Compound; Symmetry; System; Theory; Result
Pd4ZnAg2; Immm; -; DFT-r2SCAN; DOS near E_F (about ±0.2 eV) 0.502 states/eV per atom
Sc3Ni4Zn2; C2/m; -; mBEEF; DOS near E_F (about ±0.2 eV) 0.542 states/eV per atom
Sc4Sb3Se; Cmmm, no. 65; biaxially strained by -0.5% in the (001) plane; DFT-PBEsol; "DOS near E_F (about ±0.2 eV) 0.317 states/eV per atom; E_strained − E_unstrained 0.574 meV per atom; half-trace of the in-plane stress tensor (compression negative) -0.730 GPa"
BaAgNiAl5; Imm2, no. 44; -; DFT-PBEsol; DOS near E_F (about ±0.2 eV) 0.306 states/eV per atom